Computed values

| crystal | case | theory | remark | hydrogen-to-deuterium isotope effect on the forward reaction rate at 125 °C | hydrogen-to-deuterium isotope effect on the forward reaction rate at 400 °C | k_H/k_D for the reverse reaction at 125 °C | k_H/k_D for the reverse reaction at 400 °C |
|---|---|---|---|---|---|---|---|
| Si₂Ge≡Si• centre near the interface of SiO2 on Si0.5Ge0.5(001) pseudomorphically strained to Si | 0.8 Å into the Si0.5Ge0.5 from interface 2, total charge 0, reaction: Si-H + H′2 → Si-H′ + HH′ | r2SCAN + harmonic transition-state theory | one path at one site in one model; only H's modes are counted; no tunnelling; the same calculation in HSE06 missed its lab check | 2.5 | 2.2 | 2.8 | 2.3 |
| near-interface Si-O bond (regular, non-defective) in SiO2 on polar-face 4H-SiC, structural model 3 | 0.2 Å into the amorphous SiO2 from interface 1, the Si face, (0001), of 4H-SiC against SiO2, total charge 0, reaction: Si-O + HF → Si-F + H-O | r2SCAN + harmonic transition-state theory | one path at one site in one model; only H's modes are counted, with one too many at the saddle; no tunnelling; not checked against measurements | 0.9 | 0.9 | 1.0 | 1.0 |